1. Al4 Ir5 Zn1 [P4/mmm], (101) slab, 11.7 Å thin film: rev-vdW-DF2 (remark: doubtful: it includes the strain energy of another functional's geometry) surface energy σ 3.0 J/m^2
2. F6 Mn1 Ti1 [Fm-3m], (001) slab, 7.9 Å thin film: HSE surface energy σ 0.2 J/m^2